When a molybdenum dopant on a silicon site in silicon carbodiimide nitride [#41] is calculated with DD-RSH-CAM (remark: the carriers may be the host's own; a charge may not be stable), the lowest stable charge state q is -4 e.